Computed values

iridium oxide (IrO₂) [P4₂/mnm], helium in an interstitial position, lowest-energy site, He coordinated by 6 O and 2 Ir by r2SCAN → shortest helium-oxygen distance 1.92 Å, shortest helium-iridium distance 2.31 Å, d(He–nearest ideal O site) 1.64 Å